Calculated properties

compound, space group, system, theory, result
(011)-oriented CuF5PdRb surface, Imma, "terminated by a half layer of Cu, with RbF2 beneath", r2SCAN meta-GGA, m_loc of the uppermost Cu sites 0.33 μ_B
Eu3NbO6, P21/c, "(010) surface, ending in O over O and EuO", r2SCAN meta-GGA, m_loc of the uppermost Eu sites 6.43 μ_B
(001)-oriented Mg4O5V surface, I4/m, "Mg4O5V-terminated, with Mg4O5V beneath", r2SCAN+U, m_loc of the uppermost V sites 2.23 μ_B
(100)-oriented C15 Fe2Sc surface, -, "terminated by a half layer of Fe, with Sc beneath", r2SCAN meta-GGA, m_loc of the uppermost Fe sites 2.85 μ_B; m_loc of the uppermost Sc sites 0.60 μ_B